{"compound": "K3Na2AlF9", "space_group": "P-3m1", "method": "r2SCAN", "DOS at the Fermi level [per eV per atom]": 0.24}
{"compound": "CaMg30CoO32", "space_group": "P4/mmm", "method": "HSE06", "maximum absolute local magnetic moment on Co (atomic-sphere integration) [Bohr magnetons]": 2.58}
{"compound": "BaSr3Mn4O12", "space_group": "P-6m2", "method": "r²SCAN+U", "volume per atom [Å3/atom]": 12}
{"compound": "Sr2PtCu3Sb4", "space_group": "P-4m2", "method": "r2SCAN", "C_abs/V of a small sphere in water (400–700 nm) [μm²/μm³]": 18, "C_abs/V of a small sphere in water (700–1350 nm) [μm²/μm³]": 9.5}
{"compound": "SrZrIr2Al", "space_group": "I-4m2", "method": "r2SCAN", "resistivity × MFP, worst axis [×10⁻¹⁶ Ω m²]": 22.4}
{"compound": "CaIr4Ga6", "space_group": "I-42m", "method": "r2SCAN", "total DOS at the Fermi energy calculated with SOC [per eV per atom]": 0.57}
{"compound": "Ti6PdN", "space_group": "P-1", "method": "r2SCAN", "resistivity × MFP, worst axis [×10⁻¹⁶ Ω m²]": 25.5}
{"compound": "TiIrAuZn", "space_group": "P4mm", "method": "r2SCAN", "resistivity × MFP, worst axis [×10⁻¹⁶ Ω m²]": 16.6}
{"compound": "Au2SnS3", "space_group": "Cmc21", "system": "119Sn Mössbauer spectrum", "method": "r²SCAN+rVV10", "isomeric shift of Sn referred to CaSnO3 or SnO2 [mm/s]": 1.47, "quadrupole splitting ΔE_Q of Sn [mm/s]": -0.48, "Sn-site V_zz [×10²¹ V/m²]": 5.75, "(V_xx − V_yy)/V_zz at the Sn site": 0.24}
{"compound": "La3C2I3", "space_group": "C222_1", "method": "r²SCAN+rVV10", "nearest-neighbour spacing d(C–C) [angstrom]": 1.39, "shortest La–C bond length [angstrom]": 2.36, "shortest La–I bond length [angstrom]": 3.25}
{"compound": "Ta4SiSb2", "space_group": "I4/mcm", "method": "r2SCAN", "intensity reflection coefficient at 450 nm [%]": 52, "intensity reflection coefficient at 550 nm [%]": 52, "intensity reflection coefficient at 633 nm [%]": 53, "intensity reflection coefficient at 650 nm [%]": 54}
{"compound": "NdZnB5O10", "space_group": "P2_1/c", "method": "r²SCAN shifted to the HSE06 gap", "remark": "4f levels left out", "absorption threshold for vertical transitions at α = 1 μm⁻¹ [eV]": 7.65, "theoretical absorption threshold measured from the band-gap energy [eV]": 0.44, "absorption threshold for vertical transitions at α = 10 μm⁻¹ [eV]": 8.05, "direct absorption coefficient at 589 nm [per μm]": 0.00, "ideal PCE at 0.5 μm absorber thickness (direct transitions only) [%]": 0.0}
{"compound": "C14H11NO2", "space_group": "P-1", "method": "r²SCAN+rVV10", "energy above the convex hull [meV per atom]": 167, "cohesive energy E_c [eV per atom]": 5.31, "density [g/cm3]": 1.53}
{"compound": "C7H7NO6Sr", "space_group": "P-1", "method": "r²SCAN+rVV10", "n(H 1s) per atom summed over filled states": 0.5, "barycentre of the filled part of the H 1s band referenced to the valence band edge E_v [eV]": -5.96}
{"compound": "Y10Sn3As3", "space_group": "P-62m", "system": "119Sn Mössbauer spectrum", "method": "r2SCAN", "isomeric shift of Sn referred to CaSnO3 or SnO2 [mm/s]": 1.78, "quadrupole splitting ΔE_Q of Sn [mm/s]": -0.78, "Sn-site V_zz [×10²¹ V/m²]": 9.41, "(V_xx − V_yy)/V_zz at the Sn site": 0.10}
{"compound": "Mg3Pd3In2", "space_group": "Immm", "method": "r2SCAN", "imaginary part of the interband dielectric function at 0.5 eV": 85, "imaginary part of the interband dielectric function at 0.75 eV": 51, "imaginary part of the interband dielectric function at 1 eV": 41, "imaginary part of the interband dielectric function at 1.25 eV": 39, "imaginary part of the interband dielectric function at 1.5 eV": 26, "imaginary part of the interband dielectric function at 2 eV": 17}
{"compound": "LiAsF6·H2O", "space_group": "Imma", "method": "r2SCAN", "m_h* along a [mₑ]": 3.0}
{"compound": "NbPdPt2", "space_group": "Pmmn", "method": "r2SCAN", "partial DOS of Nb 4d states at E_F per eV and Nb atom": 0.64, "partial DOS of Pd 4d states at E_F per eV and Pd atom": 0.29, "partial DOS of Pt 5d states at E_F per eV and Pt atom": 0.25}
{"compound": "Sc3MoRu4", "space_group": "P4/mmm", "method": "r2SCAN", "free-carrier plasma frequency [eV]": 4.50, "v_F,rms [×10⁵ m/s]": 5.60, "figure of merit ρ_0λ [×10⁻¹⁶ Ω m²]": 14.8, "ω_p,min [eV]": 2.47, "max. plasma freq. [eV]": 5.23, "ρ × λ (best axis) [×10⁻¹⁶ Ω m²]": 11.2}
{"compound": "CsMnHP3O10", "space_group": "C2", "method": "r²SCAN+U", "Néel temperature [K]": 17, "MFA critical temperature T_c [K]": 25, "Curie–Weiss temperature [K]": 18, "bandwidth of spin-wave excitations [meV]": 6.2, "speed of the fastest magnons [km s⁻¹]": 0.80, "lowest magnon propagation speed [km s⁻¹]": 0.39}
{"compound": "MgRh2Cu", "space_group": "P4/mmm", "method": "r2SCAN", "L*": 80, "CIELAB a*": 3, "b* coordinate in CIELAB colour space": 1, "colour coordinate C* (CIELAB)": 3}
{"compound": "BaCaPtO3", "space_group": "C2/m", "method": "r2SCAN", "mean Bader charge on barium atoms [e]": 1.48, "mean Bader charge on calcium atoms [e]": 1.59, "mean Bader charge on platinum atoms [e]": 0.70, "mean Bader charge on oxygen atoms [e]": -1.25}
{"compound": "TeOF2", "space_group": "Pca2_1", "method": "r²SCAN+rVV10", "electron effective mass m_e* along the c direction [mₑ]": 0.47, "electron effective mass along a [mₑ]": 0.54, "electron effective mass along b [mₑ]": 3.6}
{"compound": "MgCoIrSn", "space_group": "F-43m", "method": "r2SCAN", "DOS at the Fermi level [per eV per atom]": 0.25}